Crystal  Space group  experiment  Theory  Formation energy [eV per atom]
F₁₀HgO₂Te₂  #15  -  r2SCAN+rVV10  -1.91
FNb₂O₄  #14  -  r2SCANh  -2.81
In₂MgPm  #123  -  r2SCAN+rVV10  -0.55
HgSn(BO3)2  R-3  -  r2SCANh  -1.94
Y4RhGa3  Pmm2  -  r²SCAN  -0.75
NiSn(BO3)2  R-3  -  r2SCAN+U  -2.20
K2NiO2  I4/mmm  -  r2SCAN+U  -1.29
C54 titanium disilicide  -  formation enthalpy -42.9 kcal/mol (orthorhombic)  r²SCAN  -0.52